Q: What does DFT (PBEsol) give for Ni substituting for Pt in PtPd6Ag [P4/mmm] (1 in 4)?
A: The substitution energy is 0.2 eV.